amorphous indium gallium oxide with an atomic In:Ga ratio of 3:1, O atom (bonded to 3 In and 1 Ga; 3.12 Å from the defect) at an O vacancy holding two H (charge +2; as one H on metal and a hydroxyl; the missing O was bonded to 2 In and 2 Ga; nearest metals Ga at 1.8 Å, In at 2.4 Å, Ga at 2.4 Å, In at 2.4 Å and Ga at 3.4 Å)
functional: DFT (r2SCAN)
remark: not checked against measurements; a learned potential made the glass; without the cell's charged background, about 0.2 eV higher per unit of positive charge; with the core hole its sign may differ
initial-state O 1s binding energy relative to the average for oxygen in the defect-free film: 0.44 eV
initial-state chemical shift of the O 1s XPS binding energy from the same atom's defect-free value: 0.08 eV

amorphous 2:3:1 indium-gallium-zinc oxide, O atom (bonded to 2 In, 1 Ga and 1 Zn; to 2 In and 1 Zn without the defect; 3.63 Å from the defect) at interstitial H (charge +1; as a hydroxyl; nearest metals Ga at 2.5 Å, Zn at 2.6 Å, Zn at 2.8 Å, In at 2.9 Å and In at 2.9 Å)
functional: DFT (r2SCAN)
remark: not checked against measurements; a learned potential made the glass; without the cell's charged background, about 0.2 eV higher per unit of positive charge; with the core hole its sign may differ
initial-state O 1s binding energy relative to the average for oxygen in the defect-free film: 0.11 eV
initial-state chemical shift of the O 1s XPS binding energy from the same atom's defect-free value: 0.30 eV